DFT results

DFT (r2SCAN) run on ZrGa2 [P4/nmm] finished: density = 7.19 g/cm³, cohesive energy = 4.30 eV/atom, states at Fermi level = 0.34 per eV per atom
DFT (r2SCAN) run on rhombohedral As1 La2 Li1 Ru1 [R3m] finished: density = 6.37 g/cm³, energy above competing phases = 253 meV/atom, cohesive energy = 4.31 eV/atom, states at Fermi level = 0.05 per eV per atom
DFT-PBE run on CsY2Te3 [P-6m2] finished: density = 5.28 g/cm³, energy above competing phases = 14 meV/atom, cohesive energy = 4.10 eV/atom, states at Fermi level = 0.50 per eV per atom
r2SCAN+rVV10 run on rhombohedral F12 Hg1 Sb2 [R3̄] finished: density = 5.33 g/cm³, energy above competing phases = 6 meV/atom, cohesive energy = 3.46 eV/atom